Calculated properties

formula, symmetry, system, method, remark, full width at half maximum of the emission band at 0 K for electron capture at charge +1 [eV], luminescence band width at 0 K for capture of a hole by the defect with charge 0 [eV]
4H-SiC, #186, "Ru_i defect, net spin moment: 1 μB for charge +1, 0 μB for charge 0, metastable defect configuration for charge +1", HISS, one charge is never the lowest (negative U); such values missed their lab check, 0.44, 0.40